Calculated properties

PBEsol, with the gap widened to HSE06's run on 1T-PtS2 finished: electronic part of the relative permittivity after widening the bandgap to that of HSE06 = 12.9, static dielectric constant with the band gap corrected to the HSE06 value = 14.0
r2SCAN+rVV10, harmonic run on BiPtTe (P213) finished: r2SCAN frequency of the softest cell-doubling mode (imaginary shown as negative) = 33 cm-1, max. phonon frequency at q = 0 (r2SCAN, without NAC) = 152 cm-1, lowest optical phonon frequency ω_opt(Γ) in r2SCAN (< 0 if imaginary) = 47 cm-1, mean phonon wavenumber at the r²SCAN level = 104 cm-1, DFT-r2SCAN zero point energy = 19.4 meV atom⁻¹, ω_upper/ω_lower of the lowest phonon gap (r2SCAN, 1 if none) = 1
r²SCAN run on Na2Pt4Sb3 (Cmce), (110) surface finished: E_vac − E_F = 4.24 eV
r2SCAN+rVV10 run on BiRhCa(100) (Pnma) finished: E_vac − E_F = 4.10 eV
phonons alone in r2SCAN, at 300 K run on Al3Pd2Y5 (Cmcm) finished: r2SCAN electron mean free path at 300 K = 2.8 nm
Boltzmann equation in the hybrid HSE06 run on BiLaCaSrO6 (Pc), temperature: 300 finished: HSE06-BTE ⟨κ_l⟩ at 300 K = 2.27 W/(m K), smallest eigenvalue of κ_lat (HSE06, phonon BTE, T = 300 K) = 2.18 W/(m K), κ_ph anisotropy ratio (max/min, 300 K, HSE06-BTE) = 1.07, mean frequency-normalised phonon linewidth at 300 K from HSE06 Boltzmann transport = 3.73 %, off-diagonal share of the lattice thermal conductivity at 300 K in an HSE06 BTE calculation = 17.08 %
r2SCANh run on In2Ti2O7 (Fd-3m) (remark: without LO-TO splitting) finished: ω_max(Γ) = 827 cm-1
HSE06's gap, shifted by Allen-Heine-Cardona theory (r2SCAN) and a learned potential's expansion (of a structure that only it relaxed) run on zircon-type ScAsO4 (I41/amd) finished: renormalized bandgap at 300 K with phonons from r²SCAN = 5.20 eV
r2SCANh run on Ti2ZnMgO6 (R3) finished: theoretical electronic band gap = 4.66 eV
HSE run on AgS2 (Pa-3) finished: maximum phonon frequency ω_max at Γ (HSE06, no NAC) = 575 cm-1
r²SCAN run on Pb3CuZr5 (P63/mcm) finished: atomic volume = 21.9 Å³ per atom
r²SCAN run on NiNdGe2(111) (Cmcm), nonmagnetic calculation finished: E_vac − E_F = 4.03 eV
r²SCAN run on SnNa4O4(011) (P-1) finished: valence band maximum below the vacuum level = 4.78 eV
DD-r2SCANH with spin-orbit coupling run on WSr3O6 (Fm-3m) finished: difference between the lowest direct and fundamental band gaps (E_dir − E_g) in DD-r2SCANH = 0.07 eV
revTPSS run on Fe5Ga3 (Cmmm) finished: magnetization M = 1.32 μ_B/atom
r²SCAN run on NbMoTe4 (P-6m2), wavelength: 3540, thickness: 10 finished: reflectance contrast between polarisations at 3540 nm = 42 points
r²SCAN run on double perovskite TiMnLa2O6 finished: G-modulus = 71 GPa, elastic modulus = 186 GPa
r²SCAN run on Sc3SiTe2 (C2/m) finished: magnetization M = 0.00 μ_B/atom
G₀W₀@r2SCAN, with spin-orbit coupling where it matters, at 300 K run on half-Heusler ZrNiSn (F-43m) finished: p-type DOS effective mass m_d* at the G₀W₀ level = 3.41 m₀
r2SCAN+rVV10, from the Fermi surface run on Bi3Ag (Imm2) finished: mean free-carrier plasma frequency ω_pl = 5.93 eV
r²SCAN run on Hg4SrCs (P6/mmm) finished: magnetization M = 0.00 μ_B/atom
r2SCAN+rVV10 run on BiPbO2Br (I4mm) finished: formation enthalpy = -1.37 eV atom⁻¹
HSE run on HfCa6O8 (Fm-3m) finished: theoretical smallest direct gap = 5.85 eV, theoretical band gap including spin-orbit coupling = 5.79 eV
r²SCAN run on NiZr3H (Cmcm) finished: ρ = 6.83 g/cm³, energy relative to competing phases = 40 meV atom⁻¹, atomization energy per atom = 5.15 eV atom⁻¹, density of states at the Fermi level = 0.78 per eV per atom